Computed values

| Formula | Symmetry | Case | Theory | Remark | Result |
|---|---|---|---|---|---|
| AlN(10-10), with one NH2 on each top Al and one H on each top N | - | band of the rock of CH3 bonded to C (mixed with the rock of CH3 bonded to N; the higher in wavenumber of 2 such; 2 modes per cell) at the reacting site after the step N-H* + Hf(NEtMe)4 → N-Hf(NEtMe)3* + HNEtMe, 0.9 nm² cell | rev-vdW-DF2 | the product may have lower forms | harmonic freq. (intensity-weighted avg.) 1060 cm-1 |
| H–Si(100)(2×1) with one Si–H bond per dimer atom | - | band of the C-C stretch of CH3 bonded to C (mixed with the C-C stretch of CH bonded to two C; the higher in wavenumber of 2 such; 2 modes per cell) at the reacting site after the step Si-H* + Ir(acac)3 → Si-Ir(acac)2* + Hacac, 1.2 nm² cell | r²SCAN+rVV10 | the product may have lower forms | harmonic freq. (intensity-weighted avg.) 1291 cm-1; harmonic vibrational frequency upon H-to-D isotopic substitution 1309 cm-1 |
| ordered Ga0.25Al0.75P | No. 215 | Si_i defect, an ordered alloy | r²SCAN with HSE06 band edges | a lower state may be missing; the guest may have taken a host atom's site; a further charge may be stable | maximum stable charge state 4 e |
| amorphous In-Ga-Zn-O (In:Ga:Zn = 3:1:1) | - | Ga atom (neighbours O at 1.80, 1.84, 1.87 and 1.92 Å; nearest metal Zn at 2.91 Å; 5.99 Å from the defect) at an O vacancy holding one H (charge 0; as H on metal; the missing O was bonded to 2 In and 2 Zn; nearest metals Zn at 1.8 Å, In at 2.1 Å, Zn at 2.5 Å, In at 2.5 Å and Zn at 3.7 Å) | HSE06 on r²SCAN geometries | not checked against measurements; a learned potential made the glass; it may ionize in a larger cell; this method's Ga and In couplings were 30 to 70% too small in two measured radicals; the isotropic part lacks core polarization; this form is never the stable one in HSE06 | isotropic hyperfine parameter for ⁶⁹Ga 139 MHz; smallest-magnitude ⁶⁹Ga A-tensor principal value 134 MHz; ⁶⁹Ga hyperfine principal value (intermediate in magnitude) 135 MHz; largest-magnitude ⁶⁹Ga A-tensor principal component 147 MHz |
| 4H-SiC | No. 186 | Sc_Si defect, 4H polytype, charge 0, spin 1/2, on the quasi-cubic site of Si, about Cs symmetry, nucleus: C with 4 Si at 1.87 to 1.89 Å, 2.95 Å from the atom with the most spin, mean of 2 alike | DD-PBE0 on HSE06 geometries | - | isotropic ¹³C hyperfine coupling constant 2.65 MHz; ¹³C anisotropic hyperfine parameter b (A∥ = a + 2b) 2.17 MHz; site spin magnetisation (Voronoi-cell integration) 0.017 electrons |
| Ru(0001) surface with a monolayer of hydrogen adsorbed at fcc hollow sites | - | C atom (bonded to N and 3 C; one of 2 alike) of intact adsorbed SiH2(NHtBu)2, coverage 0.63 per nm² | r²SCAN+rVV10 | at best metastable, as a reacted form is lower | r(C-N) 1.48 Å; d(C–C) 1.53 Å; vertical position with respect to the top non-H surface atom prior to adsorption 4.4 Å |
| Mo(110) with no preadsorbed species | - | band of the antisymmetric deformation of CH3 bonded to N (the higher in wavenumber of 2 such; 2 modes per cell) at the reacting site after the step SiMe3(NMe2) → SiMe3* + NMe2*, 1.1 nm² cell | rev-vdW-DF2 | such values missed their lab check in r2SCAN+rVV10; the product may have lower forms | harmonic freq. (intensity-weighted avg.) 1432 cm-1 |
| HF-induced Si–C bond rupture in SiF3-CH2Si(OH)3 (a molecular model of SiC or SiCO) in aqueous media | - | 3 further explicit waters, etchant at 1 mol/L, associative path | ωB97M-V/SMD//B3LYP-D4 | this method missed its lab check | activation free energy at 25 °C (largest rise from the reactants or any earlier minimum) 134.4 kJ mol⁻¹; base-10 logarithm of the per-bond Eyring rate in s⁻¹ at 25 °C and an etchant concentration of 1 mol L⁻¹ -10.8; decimal logarithm of the second-order Eyring rate coefficient per bond in dm³ mol⁻¹ s⁻¹ at 25 °C and infinite dilution -10.8 |
| short-circuited IrO2(100)/Pca2_1-ZrO2(001)/IrO2(100) heterostructure with each electrode terminated by its O plane | - | 8 cation planes thick, rutile IrO2 strained to fit the film, single domain, polarization counted from cubic fluorite, polarized from bottom to top, with one O moved from the film's outermost layer into the electrode at the top interface, one per 80 Å², neutral cell, planes counted from the interface that the polarization points away from | r²SCAN+rVV10 | not checked against measurements; an electrode reconstructed; the film didn't stay uniform, so its phase and any polarization are only the starting ones | layer-averaged cation Bader charge (cation layer 1) 2.65 e; layer-averaged cation Bader charge (cation layer 2) 2.68 e; layer-averaged cation Bader charge (cation layer 3) 2.68 e; layer-averaged cation Bader charge (cation layer 4) 2.68 e; layer-averaged cation Bader charge (cation layer 5) 2.68 e; layer-averaged cation Bader charge (cation layer 6) 2.68 e |
| α-cristobalite SiO2(101) with 4.9 single silanols per nm² | - | C atom (bonded to 2 H, N and C; one of 6 alike) of intact adsorbed Al(NEt2)3, coverage 0.61 per nm² | r²SCAN on r²SCAN+rVV10 geometries | at best metastable, as a reacted form is lower | ground-state Bader charge of C 0.35 e; Bader charge on C in the core-hole state, including the charge of the hole -0.77 e; extra electrons in the adsorbate's Bader volumes with the core hole relative to the ground state (overestimate of charge transfer) 0.07; peak-to-peak variation of the initial-state carbon 1s shift among like atoms 0.15 eV |
| bilayer of WSSe (S-W-Se from the bottom) over WSSe (Se-W-S from the bottom) along the sliding path from AbA BcB to AbA CaC | - | at -4% biaxial strain, sites lettered from the bottom, anions in capitals | DFT-LDA | not checked against measurements | unit-cell parameter frozen at the single-layer value for the imposed strain 3.063 Å; change in the electrostatic potential step (top vacuum minus bottom vacuum) 155.7 mV; switchable 2D sheet polarization (half the size of the change in dipole per area normal to the plane) 0.689 pC/m; barrier to relative in-plane translation of the layers 16.38 meV per unit cell; barrier height per unit area along the sliding path 2.015 meV/Å²; maximum shear stress along the interlayer sliding path 585 MPa |
| OH-covered monoclinic HfO2(-111) (2.3 terminal OH nm⁻², 2.3 bridging OH nm⁻²) | - | band of the Hf-O stretch of O bonded to Hf and Mo (mixed with the Hf-O stretch of OH bonded to three Hf; the lower in wavenumber of 2 such; one mode per cell) at the reacting site after the step O-H* + O-MoO2Cl* → (O)2MoO2* + HCl (earlier: MoO2Cl2 binds at O-H and loses Cl as HCl), 1.3 nm² cell | r²SCAN+rVV10 | such values missed their lab check in r2SCAN+rVV10; other bonds also changed, which the equation doesn't show; the product may have lower forms; less sure, as it couples to atoms that were held | ν̃_harm 450 cm-1; harmonic vibrational frequency upon H-to-D isotopic substitution 442 cm-1 |